Simulation summary

Formula; Symmetry; Functional; Result
Ca9Sb2(BO3)3As; P63/mcm, No. 193; r2SCAN meta-GGA; "density ρ 3.33 g/cm^3; energy relative to competing phases 4 meV per atom; E_coh per atom 5.56 eV/atom"
La12TiPd12Sn11; Amm2; r2SCAN meta-GGA; B0 86 GPa
CdBeS2; Pna21, No. 33; HSE06 hybrid DFT; formation energy per atom -0.9 eV/atom
NbOsSb; F-43m; HSEsol; formation energy per atom -0.5 eV/atom